Simulation summary

DFT-r2SCAN run on TaVFe4 [F-43m], point defect Mn_Fe, 1-in-16 replacement (remark: doubtful: the cell isn't fully relaxed) finished: substitution energy = 0.30 eV
vdW-DF3-opt2 run on SrLa2S2F4 [I4/mmm], Te substituting for S, 1 in 8 (remark: doubtful: it includes the strain energy of another functional's geometry) finished: substitution energy = 2.18 eV
PET-OMat-S (machine-learned potential) run on HfTa3C4 [I4/mmm], vanadium replacing tantalum (site 1 of 2), 1-in-12 replacement finished: substitution energy = 0.76 eV
r2SCAN+SOC run on PdSe2 [Pa-3], point defect In_Pd, 1-in-8 replacement (remark: doubtful) finished: substitution energy = 0.03 eV
DFT-HSE06 run on HfTi4NbN6 [P4mm], V substituting for Hf, 1 in 4 finished: substitution energy = 1.20 eV
r2SCAN+SOC run on Mg6Sn5Bi [C2/m], Ge substituting for Sn (site 3 of 3), 1 in 10 finished: substitution energy = 0.20 eV
mBEEF run on chalcopyrite CdSnAs2 [I-42d], point defect Cu_Sn, 1-in-8 replacement (remark: doubtful: it includes the strain energy of another functional's geometry) finished: substitution energy = 1.95 eV
DFT-PBEsol run on Fe7InN2 [Fm-3m], point defect Ga_In, 1-in-4 replacement finished: substitution energy = -1.28 eV
PET-OMat-S (machine-learned potential) run on La6IrTe2 [P31m], Cl substituting for Te, 1 in 6 finished: substitution energy = 0.41 eV
optB86b-vdW run on Cs3PoSe [P-6], point defect Sb_Po (site 2 of 2), 1-in-6 replacement (remark: doubtful: it includes the strain energy of another functional's geometry) finished: substitution energy = 2.14 eV
DFT-r2SCAN run on MgPd3O6 [Cmmm], point defect Au_Pd (6-fold site), 1-in-12 replacement finished: substitution energy = 2.14 eV
DFT-r2SCAN run on trirutile Ta2VO6, point defect Bi_Ta, 1-in-8 replacement (remark: not the ground state) finished: substitution energy = 5.46 eV
PET-OMat-S (machine-learned potential) run on Ti8Nb2CrSb5 [C2], point defect Bi_Sb (next to 2 Nb and 8 Ti), 1-in-10 replacement finished: substitution energy = 1.05 eV
DFT-PBEsol run on alpha-MoB2 [P6/mmm], Al substituting for Mo, 1 in 8 finished: substitution energy = 0.76 eV
rVV10 run on gamma-GaSe [R3m], point defect Na_Ga (site 1 of 2), 1-in-14 replacement finished: substitution energy = 0.34 eV
DFT-PBEsol run on MnSe [Pmm2], point defect Ga_Mn (7-fold site), 1-in-12 replacement finished: substitution energy = 0.45 eV